First-principles data

WC run on intermetallic Fe3Ni2 (C2/m, no. 12), -2.25% [001] uniaxial strain finished: density of states within about 0.2 eV of the Fermi level = 1.157 states/eV per atom, spin polarisation near the Fermi level = -33.00 %, largest spin moment on one atom = 2.447 μB; vs measured: unstrained Fe0.6Ni0.4 (alloy, Fm-3m): ordered moment 2.44 μB (polycrystal, for Fe, 298 K, disordered, neutron scattering)
GGA-PBE run on intermetallic NbVNi6 (C2/m, no. 12) finished: density of states within about 0.2 eV of the Fermi level = 0.533 states/eV per atom
LDA run on CuBeP (copper beryllium phosphide) (P4/nmm, no. 129) finished: density of states within about 0.2 eV of the Fermi level = 0.166 states/eV per atom
r²SCAN run on Mn2Co2N (manganese cobalt nitride) (P4/mmm, no. 123), biaxially strained by +2% in the (110) plane, cell otherwise fixed finished: density of states within about 0.2 eV of the Fermi level = 0.567 states/eV per atom, spin polarisation near the Fermi level = -26.20 %, largest spin moment on one atom = 3.217 μB
LDA+U run on CuAlO2 (P4mm), on the lattice of CuGaO2 finished: density of states within about 0.2 eV of the Fermi level = 0.284 states/eV per atom, mean Fermi velocity = 5.268 10⁵ m/s
GGA-PBEsol run on ScGaGeO (R-3m), on the lattice of ScAlGeO finished: density of states within about 0.2 eV of the Fermi level = 0.123 states/eV per atom
GGA-PBEsol run on ZrCrN2 (zirconium chromium nitride) (P4/mmm, no. 123) finished: density of states within about 0.2 eV of the Fermi level = 0.352 states/eV per atom, mean Fermi velocity = 5.739 10⁵ m/s, spin polarisation near the Fermi level = 21.73 %, largest spin moment on one atom = 2.414 μB
RPBE run on intermetallic LaAgZn (P-6m2, no. 187) finished: density of states within about 0.2 eV of the Fermi level = 0.804 states/eV per atom